compound  system  functional  minimum O–Se interatomic distance in charge state 0 [angstrom]  minimum O–Bi interatomic distance in charge state -2 [angstrom]
rhombohedral dibismuth triselenide  O_i  DD-RSH-CAM  2.08  2.18